With r2SCAN+rVV10, we obtain for AuGeF6 in P-1, triclinic a bulk over shear modulus of 2.46, a longitudinal sound speed of 2.94 km/s, a transverse sound speed of 1.51 km/s, a mean sound speed of 1.69 km/s, a Debye temperature of 215 K and a minimum lattice thermal conductivity of 0.60 W/(m K).